{"compound": "one F atom replacing one O atom in amorphous Ga-Zn oxide (Ga:Zn atomic ratio 1:5)", "method": "HSE06 (relaxed in HSE06)", "remark": "a learned potential made the glass; not checked against measurements; some of its traps are shallow in r2SCAN, and may ionise in a larger cell", "σ[ε(+1/-1)], site-to-site [eV]": 0.26}
{"compound": "interstitial oxygen in amorphous indium gallium oxide (In:Ga = 1:5)", "method": "DFT-HSE06", "remark": "a learned potential made the glass; not checked against measurements, and a related check on crystals missed", "σ[ε(0/-2)], site-to-site [eV]": 0.22, "std. dev. among sites of the 0/-2 transition energy level w.r.t. the VBM [eV]": 0.24}
{"compound": "H_O (one H on an O site) in amorphous In-Ga-Zn oxide with In:Ga:Zn = 4:1:1", "method": "DFT-r2SCAN", "remark": "a learned potential made the glass; not checked against measurements; the RPA puts such levels lower in energy; leaves out sites that trap nothing; some of its traps are shallow in r2SCAN, and may ionise in a larger cell", "σ[ε(+1/-1)], site-to-site [eV]": 0.27, "spread (1σ) of the +1/-1 defect transition level over sites, once any downhill hop has occurred in each charge state [eV]": 0.30}
{"compound": "interstitial O in amorphous In-Zn oxide (In:Zn = 5:1)", "method": "DD-PBE0", "remark": "a learned potential made the glass; not checked against measurements, and a related check on crystals missed", "σ[ε(0/-2)], site-to-site [eV]": 0.16, "std. dev. among sites of the 0/-2 transition energy level w.r.t. the VBM [eV]": 0.21}